| Formula | System | Theory | Remark | Energy cost of removal at the easiest site found, with any ligands abstracted from the surface [eV] |
|---|---|---|---|---|
| TiO2-terminated tetragonal SrTiO3(001), initially clean, with 7.4 HF nm⁻² adsorbed | removal of one surface atom as H2O(g), 1.21 nm² cell | r2SCAN+rVV10 | not checked against measurements; a rebuilt layer, which a real surface needn't reach; an upper bound | 0.87 |
| initially bare GaN(10-10), after adsorbing 3.0 HBr per nm² | removal of one surface atom as GaBr3(g), 0.99 nm² cell | rev-vdW-DF2//r2SCAN+rVV10 | not checked against measurements; an upper bound | 7.63 |
| N/NiAl(110) with 13.0 N atoms nm⁻² adsorbed on the originally clean surface | removal of one surface atom as Ni(g), 0.92 nm² cell | rev-vdW-DF2//r2SCAN+rVV10 | not checked against measurements; a rebuilt layer, which a real surface needn't reach; an upper bound; its electronic state is in doubt; r2SCAN+rVV10's magnetism here may be an artefact | 5.49 |
| initially bare Rh(111), after adsorbing 5.4 Cl per nm² | removal of one surface atom as RhCl3(g), 0.75 nm² cell | r2SCAN+rVV10 | not checked against measurements; an upper bound; r2SCAN+rVV10's magnetism here may be an artefact | 8.24 |
| pristine monoclinic WO3(001) slab after adding 3.7 HBr per nm² as adsorbate | removal of one surface atom as WO2Br2(g), 1.08 nm² cell | rev-vdW-DF2//r2SCAN+rVV10 | not checked against measurements; an upper bound | 3.53 |
| diamond(100)-(2×1), with one H on each dimer atom, after replacing 11.9 H per nm² by F | removal of one surface atom as CF2(g), 1.01 nm² cell | HSE06//r2SCAN+rVV10 | not checked against measurements; an upper bound | 7.96 |
| Si0.5Ge0.5(100)-p(2×2) buckled dimers + 13.1 F/nm² (adsorbed on the bare surface) | removal of one surface atom as GeF4(g), 1.23 nm² cell | rev-vdW-DF2//r2SCAN+rVV10 | not checked against measurements; a rebuilt layer, which a real surface needn't reach; an upper bound; one random arrangement of the alloy | 5.78 |
| (11-20) face of 4H-SiC, initially bare, after uptake of 3.7 O per square nanometre | removal of one surface atom as CO2(g), 1.07 nm² cell | rev-vdW-DF2//r2SCAN+rVV10 | not checked against measurements; a lower structure may exist; a rebuilt layer, which a real surface needn't reach; an upper bound | 7.69 |
| initially bare a-InGaZnO4 with 6.0 HCl adsorbed per nm² | removal of one surface atom as H2O(g), 1.16 nm² cell | HSE06//r2SCAN+rVV10 | not checked against measurements; a rebuilt layer, which a real surface needn't reach; an upper bound; one patch of a glass that a learned potential made | 0.64 |
| Cl/RuAl(110) with 16.0 Cl atoms nm⁻² adsorbed on the originally clean surface | removal of one surface atom as RuCl4(g), 1.00 nm² cell | RPBE//r2SCAN+rVV10 | not checked against measurements; a rebuilt layer, which a real surface needn't reach; an upper bound; r2SCAN+rVV10's magnetism here may be an artefact | 4.04 |
| AlN(10-10) with OH singly capping each uppermost Al and H singly capping each uppermost N, at an adsorbed HCl loading of 6.5 per nm² | removal of one surface atom as AlCl3(g), 0.93 nm² cell | r2SCAN+rVV10 | not checked against measurements; a rebuilt layer, which a real surface needn't reach; an upper bound; the starting surface has a lower form | 3.63 |
| I/Ru(0001) with 11.9 I atoms nm⁻² adsorbed on the originally clean surface | removal of one surface atom as RuI3(g), 0.76 nm² cell | r2SCAN+rVV10 | not checked against measurements; a rebuilt layer, which a real surface needn't reach; an upper bound | 2.02 |
| initially bare wurtzite ZnO(10-10), after replacing 1.5 O per nm² by 2 Br each | removal of one surface atom as ZnBr2(g), 1.34 nm² cell | HSE06//r2SCAN+rVV10 | not checked against measurements; a rebuilt layer, which a real surface needn't reach; an upper bound | 2.29 |
| O/Pd(111) with 1.3 O atoms nm⁻² adsorbed on the originally clean surface | removal of one surface atom as PdO(g), 0.79 nm² cell | r2SCAN+rVV10 | not checked against measurements; an upper bound; its electronic state is in doubt; r2SCAN+rVV10's magnetism here may be an artefact | 6.47 |
| monolayer Cl-terminated Ge(111) (one Cl per top Ge atom) after uptake of a further 4.8 Cl atoms per nm² | removal of one surface atom as GeCl2(g), 1.25 nm² cell | HSE06//r2SCAN+rVV10 | not checked against measurements; a rebuilt layer, which a real surface needn't reach; an upper bound | 1.56 |
| O/ZrN(100) with 2.4 O atoms nm⁻² adsorbed on the originally clean surface | removal of one surface atom as NO(g), 0.84 nm² cell | rev-vdW-DF2//r2SCAN+rVV10 | not checked against measurements; a rebuilt layer, which a real surface needn't reach; an upper bound | 5.70 |